Calculated properties

* IrO6TeZn (P-31c, #163): r2SCAN meta-GGA one-dimensional rms displacement of Zn atoms at 0 K 0.045 Å, one-dimensional rms displacement of Ir atoms at 0 K 0.026 Å, one-dimensional rms displacement of Te atoms at 0 K 0.029 Å, one-dimensional rms displacement of O atoms at 0 K 0.053 Å
* CH4LiN3 (P21/c, #14): r2SCAN+rVV10 one-dimensional rms displacement of Li atoms at 0 K 0.084 Å, one-dimensional rms displacement of C atoms at 0 K 0.057 Å, one-dimensional rms displacement of N atoms at 0 K 0.068 Å, one-dimensional rms displacement of H atoms at 0 K 0.133 Å